With PBE0-D3(BJ) on r2SCAN+rVV10 geometries, we obtain for the reaction B-C + NH3 → B-NH2 + H-C of one molecule with one B-C bond in amorphous SiBCN (hydrogen content 8 at.%, cell composition Si28B24N54C8H10) (at the bond with the lowest transition state found) (remark: barely checked against measurements; the glass is a bond-switching model; this glass's gap and easiest reactions may be those of defects; probably about 0.2 eV too low, to judge by coupled cluster on molecules) a barrier to reaction from the molecule's energetically most favourable state beside the bond of 1.05 eV.